Computed values

ZB gallium arsenide, C_As-As_Ga associate, q = 0, C3v / HSE06 at r2SCAN's lattice / d(C–As) at the defect (64-atom host supercell, 1 k-point) 2.053 Å